crystal	space group	theory	average DOS within approximately ±0.4 eV of the Fermi level [states/eV per atom]
orthorhombic InAu2Bi	Pmma, No. 51	BEEF-vdW	0.430